ScPdPtSn [F-43m] was studied in DFT-r2SCAN, where its electrons per atom (filled shells, Sn 5s) equals 1.4, its band centre from the Fermi level (filled shells, Sn 5s) equals -8.41 eV, its electrons per atom (filled shells, Sn 5p) equals 3.0 and its band centre from the Fermi level (filled shells, Sn 5p) equals -3.91 eV.

As measured, ZnS (phase not stated) has a band gap of 3.68 eV (bulk, approximate value). As measured, ZnS (sphalerite, F-43m) has a band gap of 3.6 eV. 54R-ZnS was studied in DFT-HSE06, where its calculated least direct gap equals 3.39 eV and its calculated band gap with spin-orbit coupling equals 3.37 eV.

Within DFT-HSE06, NiIr2Se5 [Cmcm] is found to have a calculated band gap of 0.00 eV.

Within DFT-r2SCAN, NiGeSe [P21/c] is found to have an elastic constant (C11) of 203 GPa, an elastic constant (C12) of 59.9 GPa, an elastic constant (C13) of 48.8 GPa, an elastic constant (C22) of 236 GPa, an elastic constant (C23) of 60.1 GPa and an elastic constant (C33) of 210 GPa.

YPd7Te2 [I4/mmm] was studied in DFT-r2SCAN, where its unscreened plasma energy of free electrons equals 3.47 eV, its least unscreened plasma energy over polarisations equals 3.26 eV, its lowest plasmon equals 11.68 eV, its plasmonic quality −ε1/ε2 at 633 nm equals 0.07, its sunlight absorbed by an opaque piece equals 45 % and its daylight through a 10 nm film equals 24 %.

Li2CuCl3 [Imm2] was studied in DFT-r2SCAN, where its electron mass (along a) equals 0.42 m_e, its electron mass (along c) equals 0.48 m_e and its electron mass (along b) equals 0.49 m_e.

BiCuMo2O8 [P1] was studied in r2SCAN shifted to the HSE06 gap, where its calculated onset above band gap equals 0.25 eV, its onset of direct absorption at 10 per μm equals 2.19 eV, its direct absorption at 589 nm equals 4.1 per μm and its efficiency of an ideal solar cell 0.5 μm thick by direct absorption equals 18.9 %.

Within r2SCAN+U, Li2CoSn3O8 [R-3m] is found to have a distance to the next valence band of its spin of 0.00 eV.

TiV4Fe [C2/m] was studied in DFT-r2SCAN, where its plasma frequency equals 3.25 eV, its rms Fermi velocity equals 2.81 ×10⁵ m/s, its resistivity times mean free path equals 14.4 ×10⁻¹⁶ Ω m², its lowest plasma frequency equals 3.18 eV, its highest plasma frequency equals 3.34 eV and its resistivity times mean free path along best axis equals 13.5 ×10⁻¹⁶ Ω m².

Nb4CoPt3 [Pmm2] was studied in DFT-r2SCAN, where its density equals 13.3 g/cm³.

PbEr2S4 [Pnma] was studied in DFT-r2SCAN, where its electron mass (along b) equals 1.3 m_e, its electron mass (along c) equals 1.7 m_e and its electron mass (along a) equals 2.3 m_e.

Within r2SCAN+rVV10, NaUCl4 [C2/m] is found to have a net moment of 0.50 μB per atom.

Within DFT-r2SCAN, Sr2ZnIn3 [Cm] is found to have an elastic constant (C46) of 7.3 GPa.

Sr2VMoO6 [P2/m] was studied in r2SCAN+U, where its quadrupole coupling size (Mo) equals 0.529 MHz and its highest NQR line (Mo) equals 0.147 MHz.

Within r2SCAN+rVV10, Pb2ReF8 [P-1] is found to have an electrons per atom (filled shells, Pb 6s) of 1.9, a band centre from the valence band top (filled shells, Pb 6s) of -6.17 eV, an electrons per atom (filled shells, Pb 6p) of 0.7, a band centre from the valence band top (filled shells, Pb 6p) of -5.10 eV, an electrons per atom (filled shells, Re 5d) of 4.3 and a band centre from the valence band top (filled shells, Re 5d) of -3.42 eV.

Within DFT-r2SCAN, V5Ge3 [P63/mcm] is found to have a states at the Fermi level per eV per atom of its element (V 3d) of 1.01, a states at the Fermi level per eV per atom of its element (Ge 4s) of 0.011 and a states at the Fermi level per eV per atom of its element (Ge 4p) of 0.067.

Within DFT-HSE06, AgCu2MgO2(SeO4)2 [P1] is found to have a calculated least direct gap of 1.79 eV.

CsCr3S3 [P63/m] was studied in DFT-r2SCAN, where its net moment equals 0.00 μB per atom.

Ca3Cu3(AsO4)4 [C2] was studied in r2SCAN+U, where its electrons per atom (filled shells, O 2p) equals 5.1 and its band centre from the valence band top (filled shells, O 2p) equals -2.46 eV.

Ba2Mn(AsO4)2 [P-1] was studied in r2SCAN+U, where its distance to the next valence band of its spin equals 1.13 eV.

TlCeZnSe3 [Cmcm] was studied in r2SCAN+rVV10, where its energy above hull equals 36 meV/atom, its cohesive energy equals 4.04 eV/atom, its density equals 6.35 g/cm³ and its formation energy with spin-orbit coupling equals -1.263 eV/atom.

NbW2Ir3 [P4/mmm] was studied in DFT-r2SCAN, where its absorption of a small sphere in water (400 to 700 nm) equals 8.7 μm²/μm³ and its absorption of a small sphere in water (700 to 1350 nm) equals 5.3 μm²/μm³.

ScNbMn4 [R3m] was studied in DFT-r2SCAN, where its interband ε2 (0.5 eV) equals 45, its interband ε2 (0.75 eV) equals 31, its interband ε2 (1 eV) equals 33, its interband ε2 (1.25 eV) equals 32, its interband ε2 (1.5 eV) equals 28 and its interband ε2 (2 eV) equals 24.

ScZrMoO6 [P42nm] was studied in r2SCAN+U, where its mean Bader basin volume (Sc) equals 8.4 Å³, its mean Bader basin volume (Zr) equals 10.1 Å³, its mean Bader basin volume (Mo) equals 9.5 Å³ and its mean Bader basin volume (O) equals 13.4 Å³.

Within r2SCAN+rVV10, C11H12F2O4 [C2] is found to have a gap slope with pressure of -164 meV/GPa, a calculated gap slope with log volume of 2.33 eV, a calculated least direct gap slope with log volume of 1.33 eV and a hydrostatic bulk modulus of 14.2 GPa.

Ca2CuSi [Amm2] was studied in DFT-r2SCAN, where its plasma frequency equals 3.26 eV, its rms Fermi velocity equals 4.63 ×10⁵ m/s, its resistivity times mean free path equals 22.8 ×10⁻¹⁶ Ω m², its lowest plasma frequency equals 2.59 eV, its highest plasma frequency equals 3.84 eV and its resistivity times mean free path along best axis equals 19.0 ×10⁻¹⁶ Ω m².

Fr2KYCl6 [Fm-3m] was studied in r2SCAN+rVV10, where its field gradient Vzz (Fr) equals 0.00 ×10²¹ V/m², its field gradient Vzz (K) equals 0.00 ×10²¹ V/m², its field gradient Vzz (Y) equals 0.00 ×10²¹ V/m², its field gradient Vzz (Cl) equals 2.30 ×10²¹ V/m², its field gradient's asymmetry (Cl) equals 0.00 and its quadrupole coupling size (Cl) equals 4.53 MHz.

HgMo6S8 [R-3] was studied in DFT-r2SCAN, where its elastic constant (C11) equals 80.4 GPa, its elastic constant (C12) equals 45.1 GPa, its elastic constant (C13) equals 55.0 GPa, its elastic constant (C33) equals 232 GPa, its elastic constant (C44) equals 37.0 GPa and its elastic constant (C14) equals 14.0 GPa.

Ru [R-3m] was studied in DFT-r2SCAN, where its mean Bader charge (Ru) equals 0.00 e.

Within DFT-HSE06, Ba2LuCu3O6 [P4/mmm] is found to have a calculated band gap of 2.43 eV.

WMo3Se2S6 [P-6m2] was studied in r2SCAN+rVV10, where its field gradient Vzz (W) equals -13.7 ×10²¹ V/m², its field gradient's asymmetry (W) equals 0.00, its field gradient Vzz (Se) equals -6.77 ×10²¹ V/m² and its field gradient's asymmetry (Se) equals 0.00.

NaLiAlF5 [C2/c] was studied in DFT-r2SCAN, where its distance to the next valence band equals 0.03 eV.